Calculated properties

[DFT-HSE06] hexagonal Cr3N in P6322: D(E) averaged from about 0.2 eV below to about 0.2 eV above EF = 0.629 states/eV per atom
[DFT-PBEsol] orthorhombic Cu2SrO3 in Cmmm, Mo_Sr center, 1 in every 6 substituted (remark: doubtful): total spin magnetic moment of the cell = 1.716 Bohr magnetons
[vdW-DF3-opt2] monoclinic indium digermanate, Si_Ge center, 1 in every 6 substituted: substitution energy E_sub = -3.69 eV
[DFT-HSE06] orthorhombic InBiSe3 in Pnma, (010) facet, film thickness 4.1 Å: calculated Eg (direct) = 2.479 eV